Calculated properties

Crystal & Space group & Case & Functional & Remark & Result \\
\hline
monoclinic ordered HfSnS$_{3.5}$Se$_{0.5}$ & Cm, #8 & +2% uniaxial deformation along [001] & SevenNet-l3i5 (machine-learned potential) & - & volume 24.7 A^3/atom \\
monoclinic Pd$_5$Cu$_2$ & C2/m, #12 & sheared by +1.8% between the [100] and [010] axes & DFT (PBE) & - & DOS near E$_F$ (about ±0.2 eV) 1.253 states/eV per atom; strain-induced change in total energy 1.136 meV atom⁻¹; τ$_{shear}$ 1.405 GPa \\
orthorhombic YCr$_2$B$_6$ & Immm, #71 & - & r2SCAN meta-GGA & - & volume 9.1 A^3/atom \\
cubic ordered Ca$_{0.25}$Sr$_{0.75}$ & Pm$\bar{3}$m, #221 & - & DFT (PBE) & doubtful & DOS near E$_F$ (about ±0.2 eV) 1.267 states/eV per atom; average Fermi velocity 2.628 10⁵ m/s \\
tetragonal ordered Ta$_{0.5}$Nb$_{0.5}$Ga$_3$ & P4/mmm, #123 & - & PET-OMat-S (machine-learned potential) & - & elastic stiffness coefficient c$_{44}$ 70.42 GPa; Voigt-Reuss-Hill Poisson ratio ν$_{VRH}$ 0.243; polycrystalline longitudinal elastic wave velocity v$_l$ 5.061 km s⁻¹; transverse sound velocity v$_t$ of the polycrystalline aggregate 2.947 km s⁻¹; θ$_D$ from elastic constants 385.8 K \\
tetragonal Sr$_3$ZrOsO$_7$ & I4mm, #107 & - & SevenNet-0 (machine-learned potential) & - & elastic stiffness coefficient c$_{44}$ 47.96 GPa; Voigt-Reuss-Hill Poisson ratio ν$_{VRH}$ 0.315; polycrystalline longitudinal elastic wave velocity v$_l$ 5.749 km s⁻¹; transverse sound velocity v$_t$ of the polycrystalline aggregate 2.991 km s⁻¹; θ$_D$ from elastic constants 406.9 K \\
orthorhombic TiMnGa$_2$ & Cmmm, #65 & biaxial ε$_∥$ = +2.25%, (001) plane & DFT (PBEsol) & - & DOS near E$_F$ (about ±0.2 eV) 0.704 states/eV per atom; spin polarization near the Fermi level 8.23 %; maximum local spin moment 2.636 Bohr magnetons; mean in-plane stress σ$_∥$ (positive = tensile) 3.659 GPa \\
orthorhombic titanium orthosilicate (TiSiO$_4$) & Cmmm, #65 & - & HSE06 hybrid DFT & - & calculated E$_g$ 2.70 eV \\
orthorhombic Cd$_2$ZnTe$_3$ & Imm2, #44 & (010)-plane biaxial strain: -3%, cell clamped out of plane & DFT (PBEsol) & doubtful & strain-induced change in total energy 20.42 meV atom⁻¹ \\
tetragonal ordered MgS$_{0.25}$Se$_{0.25}$Te$_{0.5}$ & P$\bar{4}$2m, #111 & - & DFT-LDA & doubtful & orientationally averaged effective hole mass (harmonic average) 0.575 m_e \\
trigonal Ni$_5$Cu$_3$Sn$_4$ & P3m1, #156 & - & DFT (PBEsol) & - & DOS near E$_F$ (about ±0.4 eV) 0.396 states/eV per atom \\
ScGaAl2O6 & R32 & R32 order with 25% unlike pairs & DFT (PBEsol) & - & total-energy difference E − E(ordered R3) 7.981 meV atom⁻¹ \\
ZrTiNi2Si4 & Pm & +4.5% biaxial strain in the (010) plane & DFT (PBEsol) & - & DOS near E$_F$ (about ±0.2 eV) 0.364 states/eV per atom \\
monoclinic Al$_2$Ga$_2$SiO$_8$ & C2/m, #12 & - & DFT (PBEsol) & - & orientationally averaged effective hole mass (harmonic average) 3.284 m_e \\
CuGa5Se8 & P-42m & - & DFT (PBEsol) & - & calculated smallest valence-to-conduction band gap at the same k-point 0.512 eV \\
orthorhombic BTO & - & +3% [010] uniaxial strain, lateral dimensions fixed & DFT (PBE) & - & strain-induced change in total energy 6.675 meV atom⁻¹; stress along the uniaxial loading direction (positive for tension) 5.385 GPa \\